At the r²SCAN level, AlIn$_{4}$Zn$_{3}$Ba$_{2}$ (P$\bar{4}$m2) shows a L* value of 79, a CIELAB red-green coordinate a* of 2, a b* value of -3 and a chroma (C*$_{ab}$) of 4.

At the r²SCAN level, Ag$_{4}$ScY (Cmmm) shows an atomic volume of 19.9 Å3/atom.

According to r²SCAN, yttrium carbodiimide (Y$_{2}$(CN$_{2}$)$_{3}$) (C2/m) has a compression modulus of 109 GPa.

At the r2SCAN shifted to the HSE06 gap level, Sn$_{7}$Ti$_{3}$O$_{20}$ (Cmmm) shows an optical absorption edge at 1 μm⁻¹ (direct transitions only) of 4.51 eV, a calculated absorption onset relative to the band gap of 0.80 eV, an optical absorption edge at 10 μm⁻¹ (direct transitions only) of 5.12 eV, a direct absorption coefficient at 589 nm of 0.00 per μm and a photovoltaic efficiency limit of a 0.5 μm film from direct optical transitions of 0.0 %.

According to r2SCAN+U+rVV10, CsTlMoCl6 (P312) has a magnitude of C$_{Q}$(Cl) of 22.7 MHz and a highest ν$_{NQR}$(Cl) of 11.7 MHz.

According to r²SCAN, AlMg$_{5}$Sc$_{6}$ (Cmmm) has a G-modulus of 36.0 GPa, a Young modulus of 89.0 GPa, a Poisson coefficient of 0.24, a D$_{calc}$ of 2.58 g/cm3, a bulk modulus B of 56.1 GPa and a universal elastic anisotropy index of 3.2.

At the r²SCAN level, Rh$_{3}$NiY$_{2}$As$_{4}$ (P$\bar{4}$m2) shows a number of 4s electrons per arsenic atom in filled states of 1.6, a centroid of the occupied As 4s PDOS (E$_{F}$ = 0) of -12.13 eV, a number of 4p electrons per arsenic atom in filled states of 3.6 and a centroid of the occupied As 4p PDOS (E$_{F}$ = 0) of -4.53 eV.

According to HSE06, pyrochlore V$_{2}$Dy$_{2}$O$_{7}$ (remark: 4f moments left out) has a magnitude of the largest V magnetic moment within atomic spheres of 0.83 μB.

According to r2SCAN shifted to the HSE06 gap, Y2Se2S (Cmcm) has a static refractive index n(0) of 2.66, a high-frequency dielectric constant of 7.06, a 589 nm refractive index of 2.90, a double refraction at long wavelengths of 0.085, a birefringence value (Δn) at λ = 589 nm of 0.139 and an optical absorption edge at 1 μm⁻¹ (direct transitions only) of 2.49 eV.

According to r²SCAN, SrCdGa3 (I-4m2) has a reflectance at 450 nm of 58 %, a reflectance at 550 nm of 61 %, a reflectance at 633 nm of 61 % and a reflectance at 650 nm of 60 %.

At the r2SCAN+U level, Ce$_{2}$Se$_{3}$O$_{9}$ (Pnma) shows a mean Bader basin volume V$_{Bader}$ of Ce of 17.1 Å3, a mean Bader basin volume V$_{Bader}$ of Se of 16.2 Å3 and a mean Bader basin volume V$_{Bader}$ of O of 14.2 Å3.

At the r²SCAN level, Au$_{8}$AgGe$_{2}$ (C2/m) shows a calculated electronic band gap E$_{g}$ with SOC included of 0.00 eV.

According to r²SCAN, CaZr(AsO4)2 (I-4m2) has a ∂E$_{g}$/∂p of 42.7 meV/GPa, a calculated derivative of the band gap with respect to ln V of -6.13 eV, a calculated derivative of the smallest direct gap with respect to ln V of -5.55 eV and a bulk modulus B of 144 GPa.

According to r²SCAN, BaFe2GeN2 (P21/m) has a Fe–N nearest-neighbor distance of 1.73 Å, a Fe–Ge nearest-neighbor distance of 2.40 Å and a Ba–N nearest-neighbor distance of 2.80 Å.

According to r²SCAN, PtMnHf$_{2}$ (P4/mmm) has an ε″ (interband, 0.5 eV) of 33, an ε″ (interband, 0.75 eV) of 18, an ε″ (interband, 1 eV) of 22, an ε″ (interband, 1.25 eV) of 19, an ε″ (interband, 1.5 eV) of 18 and an ε″ (interband, 2 eV) of 23.

At the r²SCAN level, Fe$_{6}$Ge$_{2}$P (P$\bar{6}$2m) shows an atomic volume of 12.0 Å3/atom.